DFT results

Within PET-OMat-S (machine-learned potential), Hf$_{4}$Nb$_{3}$ (space group Imm2, No. 44) is found to have a formation energy of 0.2 eV per atom.
Within PBE, ordered ZnSe$_{0.5}$Te$_{0.5}$ (space group P3m1, No. 156) (+1.5% (11$\bar{2}$0) biaxial strain) (remark: without LO-TO splitting) is found to have a highest zone-center phonon of 188 cm⁻¹.
Within PBEsol, GeBiGaS$_{4}$ (space group I$\bar{4}$m2, No. 119) (remark: doubtful) is found to have a density of states within about 0.2 eV of the Fermi level of 0.142 states/eV per atom.
Ti$_{4}$PdPt$_{3}$Ge$_{4}$ (space group P$\bar{4}$3m, No. 215) was studied in PBEsol, where its formation energy equals -0.8 eV per atom.